| crystal | case | functional | remark | result |
|---|---|---|---|---|
| amorphous ternary oxide containing indium and zinc in a mole ratio of 1 to 1 | metal with a share of the trapped electrons at an O vacancy (charge 0) | LAK on r²SCAN geometries | such values missed their lab check, which had only other elements; a learned potential made the glass; some sites may ionize in a larger cell; some sites aren't minima in HSE06; some sites include a lasting rearrangement of the glass | ¹¹⁵In C_Q magnitude (mean of 26 In sites) 237 MHz; ¹¹⁵In nuclear quadrupole coupling constant C_Q (absolute value, minimum over 26 indium sites) 91 MHz; ¹¹⁵In quadrupole coupling e²qQ/h (C_Q), largest magnitude among 26 sites occupied by In 420 MHz; 1σ width of the distribution of indium-115 quadrupolar coupling (C_Q) magnitudes over 26 In sites 83 MHz; absolute value of C_Q(¹¹⁵In), averaged over the 10 sites with 3-fold oxygen coordination 266 MHz; absolute value of C_Q(¹¹⁵In), averaged over the 10 sites with 4-fold oxygen coordination 240 MHz |
| amorphous InGaZnO_x (In/Ga/Zn molar ratio 5/1/3) | metal atom (of those within 4 Å) whose 1s level changes most at an O vacancy (charge +2) | LAK on r²SCAN geometries | such values missed their lab check, which had only other elements; a learned potential made the glass; some sites aren't minima in HSE06; some sites include a lasting rearrangement of the glass | ¹¹⁵In C_Q magnitude (mean of 13 In sites) 263 MHz; ¹¹⁵In nuclear quadrupole coupling constant C_Q (absolute value, minimum over 13 indium sites) 123 MHz; ¹¹⁵In quadrupole coupling e²qQ/h (C_Q), largest magnitude among 13 sites occupied by In 367 MHz; 1σ width of the distribution of indium-115 quadrupolar coupling (C_Q) magnitudes over 13 In sites 68 MHz |